Q: What does CCSD(T)//ωB97X-D3(BJ) give for the gas-phase dissociation YCl3(NCMe) → YCl2(NCMe) + Cl (NCMe: acetonitrile) (remark: not checked against measurements)?
A: The dissociation energy at 0 K is 5.27 eV.

Q: What does PBEsol on rescaled r2SCAN geometries give for a freestanding 0.45-nm-thick (101)-oriented thin film of Al$_3$Hf in I4/mmm, No. 139 (D0_22, 5-layer slab, both surfaces Al-terminated, cleavage plane 0.90 Å above the next Al plane, T = 300 K, transport along [1$\bar{1}$$\bar{1}$]) (remark: not checked against measurements)?
A: The ballistic Landauer conductance per unit width at μ − E$_F$ = -0.2 eV is 2.95 G₀/nm, the ballistic Landauer conductance per unit width at μ − E$_F$ = -0.1 eV is 3.09 G₀/nm, the ballistic Landauer conductance per unit width at μ − E$_F$ = +0.1 eV is 5.29 G₀/nm and the ballistic Landauer conductance per unit width at μ − E$_F$ = +0.2 eV is 5.67 G₀/nm.

Q: What does binary-encounter-Bethe (BEB) theory on G0W0 levels//ωB97X-D3(BJ) give for gaseous Li(dmae) (name: (2-dimethylaminoethoxo)lithium) (remark: not checked against measurements)?
A: The Maxwellian electron-impact ionization rate coefficient at T$_e$ = 2 eV is 8.3e-16 m³/s, the Maxwellian electron-impact ionization rate coefficient at T$_e$ = 3 eV is 5.1e-15 m³/s, the Maxwellian electron-impact ionization rate coefficient at T$_e$ = 5 eV is 2.8e-14 m³/s and the Maxwellian electron-impact ionization rate coefficient at T$_e$ = 10 eV is 1.3e-13 m³/s.

Task: estimate the RPBE//r2SCAN+rVV10 result for the reaction O-H* + SiH2Cl2 → O-SiH2Cl* + HCl (first ligand exchange) on hydroxylated bixbyite In2O3(111), with 3.4 bridging OH per nm² (1.78 nm² cell) (remark: not checked against measurements; includes a rearrangement of the surface).
Answer: E$_{ads}$ before reaction (negative = bound) -0.35 eV

Task: estimate the HSE06 on r2SCAN geometries result for monoclinic β-Ga$_2$O$_3$ (C2/m) with 4.17% of the Ga atoms replaced by As (1.6×10²¹ cm⁻³) (periodically repeated neutral dopants, site with 6 O neighbors and point symmetry m, r2SCAN lattice constants of the pristine host, no SOC) (remark: not checked against measurements; another form is close in energy, and other methods may prefer it; one dopant per cell can't show mixed charge states).
Answer: number of mobile carriers per dopant in the bands of the host 0.00

Q: What does r2SCAN+rVV10 give for the reaction Si-O + H2 → Si-H + H-O of one molecule with one Si-O bond in reduced-density amorphous SiO$_2$ (reacted configuration for one typical 1.61 Å bond, starting first shell of attacked Si: 4 O, of departing O: 2 Si, starting angle at O 125°) (remark: the glass is a bond-switching model)?
A: The net Bader charge of the silicon atom under attack is 3.11 e, the Bader effective charge of the departing O atom is -1.47 e, the net Bader charge on the reacting molecule's attacking H is -0.65 e and the Bader charge on the transferred H atom is 0.66 e.

Q: What does RPBE//rev-vdW-DF2 give for *CH$_3$OH → *CH$_2$OH + *H on NiAl(100) (Al-terminated) (remark: not checked against measurements)?
A: The reaction energy E$_{rxn}$, non-interacting separate adsorbates is -0.46 eV.

Q: What does ωB97M-V//ωB97X-D3(BJ) give for the entrance-channel complex of the gas-phase NbH$_3$Cl$_2$ + AlH$_3$ → NbH$_4$Cl + AlH$_2$Cl exchange reaction (2S+1 = 1) (remark: not checked against measurements)?
A: The H − H(separated reactants) at 298 K is -132.3 kJ mol⁻¹.

Q: What does binary-encounter-Bethe (BEB) theory on G0W0 levels//ωB97X-D3(BJ) give for gaseous Te(SiH3)2 (name: bis(silyl)tellurium) (remark: not checked against measurements)?
A: The Maxwellian electron-impact ionization rate coefficient at T$_e$ = 2 eV is 8.5e-16 m³/s, the Maxwellian electron-impact ionization rate coefficient at T$_e$ = 3 eV is 5.7e-15 m³/s, the Maxwellian electron-impact ionization rate coefficient at T$_e$ = 5 eV is 3.1e-14 m³/s and the Maxwellian electron-impact ionization rate coefficient at T$_e$ = 10 eV is 1.3e-13 m³/s.

Task: estimate the HSE06 on r2SCAN geometries result for a Ga atom (bonded to 4 O; 3.36 Å from the defect) at an O vacancy holding one H (charge +1; as H on metal; the missing O was bonded to 2 Ga and 1 Zn; nearest metals Ga at 1.8 Å, Ga at 1.8 Å, Zn at 2.6 Å, Zn at 3.2 Å and Ga at 3.4 Å) in amorphous In-Ga-Zn oxide (In:Ga:Zn = 1:3:6) (remark: such values missed their lab check; a learned potential made the glass).
Answer: ⁷¹Ga quadrupole coupling constant (C_Q) 10.4 MHz

Task: estimate the RPBE ΔSCF on r2SCAN+rVV10 geometries result for a surface Co atom (bonded to 9 Co, and to 2 C of the adsorbate; 0.3 Å above the adsorbate-free surface's top heavy atom) beside the adsorbed product of the step W(CO)5* → W(CO)4* + CO* (earlier: W(CO)6 dissociates at its bond to CO) on Co(0001) (clean surface) (coverage = 1.19/nm2) (remark: its lab check passed, but had no case like this; its calibration, in a metal, may not carry over; the product may have lower forms; about the mean of a spin-split line).
Answer: Co 2p3/2 BE (vs. E$_F$, one-point calibration to experiment) 778.65 eV

Task: estimate the r²SCAN result for rhodium interstitial in amorphous Hf$_2$Si$_2$O$_5$N$_2$ (q = -1, ensemble mean over amorphous models, lowest-energy site in each) (remark: a learned potential made the glass).
Answer: Bader partial charge of rhodium -0.39 e and net magnetic moment (spin) 0.0 μ_B